Computed values

We ran r²SCAN on a Zn atom (neighbours O at 1.93, 1.96 and 1.98 Å; H at 1.76 Å; nearest metal Ga at 2.97 Å; 1.76 Å from the defect) at an O vacancy holding one H (charge 0; as H on metal; the missing O was bonded to 2 Ga and 1 Zn; nearest metals Ga at 1.8 Å, Ga at 1.8 Å, Zn at 1.9 Å, Zn at 3.3 Å and Zn at 3.4 Å) in amorphous Ga-Zn oxide (Ga:Zn = 1:5) (remark: not checked against measurements; a learned potential made the glass; it may ionize in a larger cell; the isotropic part lacks core polarization; this form is never the stable one in HSE06) and found that its ⁶⁷Zn isotropic hf coupling is -8.3 MHz, its ⁶⁷Zn hyperfine coupling Axx (smallest-magnitude principal value) is -5.6 MHz, its ⁶⁷Zn HFC tensor principal value of intermediate magnitude is -8.5 MHz and its largest-magnitude principal value of the ⁶⁷Zn hyperfine tensor is -10.8 MHz.
We ran r²SCAN on a Zn atom (neighbours O at 1.90 and 1.93 Å; nearest metal Zn at 2.59 Å; 2.83 Å from the defect) at an O vacancy holding one H (charge 0; as H on metal; the missing O was bonded to 1 Ga and 3 Zn; nearest metals Ga at 2.0 Å, Zn at 2.0 Å, Zn at 2.5 Å, Zn at 2.5 Å and Zn at 2.8 Å) in amorphous ternary oxide containing gallium and zinc in a mole ratio of 1 to 2 (remark: not checked against measurements; a learned potential made the glass; the isotropic part lacks core polarization; this form is never the stable one in HSE06) and found that its ⁶⁷Zn isotropic hf coupling is 361 MHz, its ⁶⁷Zn hyperfine coupling Axx (smallest-magnitude principal value) is 349 MHz, its ⁶⁷Zn HFC tensor principal value of intermediate magnitude is 354 MHz and its largest-magnitude principal value of the ⁶⁷Zn hyperfine tensor is 380 MHz.